r²SCAN run on Bi2Te (space group P-3m1) finished: root-mean-square band velocity at E_F = 14.84 10⁵ m/s, ħω_p,a = 10.01 eV, unscreened plasma frequency along b = 10.01 eV, plasma frequency along the c axis = 10.42 eV